Calculated properties

CsScBr2Cl (P4/mmm), +2.25% biaxial strain in the (110) plane
functional: PBE
density of states within about 0.2 eV of the Fermi energy: 0.567 states/eV per atom

hexagonal Ti3Sn
functional: PBE
density of states within about 0.2 eV of the Fermi energy: 1.022 states/eV per atom